Simulation summary

crystal, symmetry, method, result
HgFeNpO6, "P42nm, No. 102", r2SCAN+U, separation of the two highest valence bands in the VBM spin channel 0.23 eV
CsLaCuO3, C2/m, r2SCAN meta-GGA, separation of the two highest valence bands in the VBM spin channel 0.00 eV
Ba4AlIr2O10, "Cmc21, No. 36", r2SCAN meta-GGA, separation of the two highest valence bands in the VBM spin channel 0.00 eV
KMn2Cl6, "C2/m, No. 12", r2SCAN+U+rVV10, separation of the two highest valence bands in the VBM spin channel 0.10 eV; splitting between the highest spin-up and highest spin-down valence states 1.09 eV
Na2Mn2PdO6, "C2/m, No. 12", r2SCAN+U, separation of the two highest valence bands in the VBM spin channel 0.68 eV
Cu2Pd3O8, "C2/m, No. 12", r2SCAN meta-GGA, separation of the two highest valence bands in the VBM spin channel 0.13 eV
Cu2CoBr4, "I-42m, No. 121", r2SCAN+U+rVV10, separation of the two highest valence bands in the VBM spin channel 0.00 eV
BaCaRu2O8, R-3, r2SCAN meta-GGA, separation of the two highest valence bands in the VBM spin channel 0.00 eV